First-principles data

[HISS] nitrogen interstitial close to the SiO2/Si3N4 interface, 1.2 Å into the amorphous SiO2 from interface 1, bonded to 1 N at charge +3, bonded to 3 Si at charge -3 (remark: one site in one model; includes a wider rearrangement of the stack; the defect moves or rebonds away from this site; not converged with the cell's size; its depth differs with its charge; the same calculation in HSE06 missed its lab check): E(-1/-3) − EV, with EV of amorphous Si3N4 = 3.33 eV